DFT results

With DFT (r2SCAN), we obtain for tetragonal TaIr2Al3 [P4/mmm] an atomic volume of 14.5 A^3/atom. With r2SCAN+D3(BJ), we obtain for bromoform (CHBr3) [P63] (pressure: 2 GPa) an average electron effective mass of 2.86 m_e.